Si on Hf's site near the interface of monoclinic HfO2(001) on amorphous SiO2, depth 1.3 Å into m-HfO2 measured from interface 1, 7 O neighbours; HSE06 hybrid DFT (remark: one site in one model); total spin magnetization in charge state -2: 0.00 μ_B; shortest bond distance from the Si atom, to a neighbouring O, charge state -2: 1.671 Å; q_IAO(Si), charge state -2: 0.83 e
Si vacancy near the interface of SiO2 on the polar faces of 4H-SiC (model 3), z = 5.8 Å on the 4H-SiC side of interface 1 (Si-face (0001) 4H-SiC against SiO2), bonded to 4 C atoms; HSE06 hybrid DFT (remark: one site in one model; the defect moves or rebonds away from this site); total spin magnetization in charge state +2: 0.00 μ_B; smallest C-C interatomic distance across the vacant site (charge state +2): 1.50 Å
near-interface H interstitial in HfSiO4/Si(001), 0.2 Å into the amorphous HfSiO4 from interface 1, the upper (001) face of Si against HfSiO4, bonded to 1 Hf + 1 Si at charge +1, bonded to 1 Si at charge -1; HSE06 hybrid DFT (remark: one site in one model); total spin magnetization in charge state -1: 0.00 μ_B; shortest bond distance from the H atom, to a neighbouring Si, charge state -1: 1.496 Å; q_IAO(H), charge state -1: -0.16 e
As vacancy close to the In0.5Ga0.5As(110)/Al2O3 interface, at 3.1 Å into In0.5Ga0.5As off interface 1, the In0.5Ga0.5As (110) upper face bordering Al2O3, with bonds to 2 Ga and 2 In; HSE06 hybrid DFT (remark: one site in one model); total spin magnetization in charge state +2: 1 μ_B; shortest Ga-In distance across the vacancy in charge state +2: 2.79 Å; Hirshfeld spin moment of the In atom carrying the most spin, charge state +2: 0.23 μ_B
In substituting for Hf near the a-HfO2/a-InGaZn4O7 interface, 2.6 Å from interface 1 in a-HfO2, coordinated by 7 O; HSE06 hybrid DFT (remark: one site in one model); total spin magnetization in charge state 0: 1 μ_B; shortest bond distance from the In atom, to a neighbouring O, charge state 0: 2.125 Å; q_IAO(In), charge state 0: 1.19 e; Hirshfeld spin moment of the O atom carrying the most spin, charge state 0: 0.78 μ_B
O vacancy with added N near the amorphous HfO2/amorphous In2O3 interface, a-HfO2 side of interface 1, d = 2.0 Å; HSE06 hybrid DFT (remark: one site in one model; the passivant doesn't stay bonded at the defect); total spin magnetization in charge state +5: 0.00 μ_B; shortest bond distance from the N atom, to a neighbouring O, charge state +5: 1.238 Å; q_IAO(N), charge state +5: 0.34 e
O vacancy with added Cl near the amorphous HfO2/amorphous InGaZnO4 interface, a-HfO2 side of interface 1, d = 5.7 Å; HSE06 hybrid DFT (remark: one site in one model; the defect moves or rebonds away from this site); total spin magnetization in charge state +2: 1 μ_B; shortest bond distance from the Cl atom, to a neighbouring Hf, charge state +2: 2.475 Å; q_IAO(Cl), charge state +2: -0.18 e; Hirshfeld spin moment of the O atom carrying the most spin, charge state +2: 0.69 μ_B
one F atom on a free-standing h-BN sheet, one layer thick, with a 21.8° tilt boundary of pentagonal and heptagonal rings containing B–B bonds, landed from the upper face, relaxed defect lacking up-down symmetry; RPBE-D3(0) on r2SCAN+rVV10 geometries; total spin magnetic moment: 1 μ_B